Al(Ti) Σ11 (113)/[1-10] symmetric tilt grain boundary, fcc Al host with Ti at the boundary, substituting for Al 1.3 Å from the boundary plane, one solute atom per 0.93 nm²
functional: r²SCAN
remark: this method missed its lab check; may depend on the cell's size
segregation energy from substitutional solution in bulk aluminum (negative when the solute is bound): 0.23 eV